DFT results

GGA-PBEsol run on Fe2Se3O9 in P63/m, neutral H interstitial, 28-atom cell (remark: not the ground state; doubtful: the moment doesn't fit the electron count, so bands are partly filled on this k-mesh) finished: net spin moment of the cell = 15.45 μB, largest spin moment on one atom = 3.568 μB
GGA-PBEsol run on orthorhombic PtGe2 in Pnnm, neutral Pt_i, Pt-rich limit, 24-atom supercell finished: formation energy = 1.17 eV